Simulation summary

With r²SCAN, we obtain for cubic Ti₇MoN₈ (100) in Fm3̄m, cubic a surface energy of 1.42 J/m². With r²SCAN+rVV10, we obtain for the (011̄2) surface of rhombohedral BeCO₃ (beryllium carbonate) in R3̄, rhombohedral a surface energy of 0.58 J/m². Calculations on rhombohedral Ti₃Mo₄ (101̄7) in R3̄m, rhombohedral with r²SCAN yield a surface energy of 2.50 J/m². With r²SCAN, we obtain for rhombohedral BaPbHf₂O₆ (112̄3) in R3, rhombohedral a surface energy of 1.31 J/m². Calculations on rhombohedral ordered NaSn₀.₇₅Ge₀.₂₅P (0001) in R3m, rhombohedral with r²SCAN+rVV10 yield a surface energy of 0.53 J/m². With r²SCAN+rVV10, we obtain for trigonal Sc₂Ta₂W₃Re₂ (0001) in P3̄m1, trigonal a surface energy of 2.18 J/m². With r²SCAN, we obtain for the (221) surface of Sr23ZnZr4O32 in Cm a surface energy of 0.99 J/m². Calculations on the (2-1-13) surface of Ni3RhSe8 in R-3 with r²SCAN yield a surface energy of 0.49 J/m². Calculations on the (101) surface of triclinic (C₁₆H₁₇ONTe)(C₁₆H₁₇O₂N) in P1, triclinic with r²SCAN+D4 yield a surface energy of 0.12 J/m². With r²SCAN, we obtain for monoclinic La₃Fe₂Sb₆ (001) in P2₁/m, monoclinic a surface energy of 0.75 J/m². With r²SCAN+rVV10, we obtain for hexagonal ordered KTa₀.₅Nb₀.₅Te₂ (101̄1) in P6̄m2, hexagonal (remark: may be polar) a surface energy of 0.50 J/m². Calculations on monoclinic Au₅Bi₂Sb₄ (100) in C2/c, monoclinic with r²SCAN+D4 yield a surface energy of 0.53 J/m².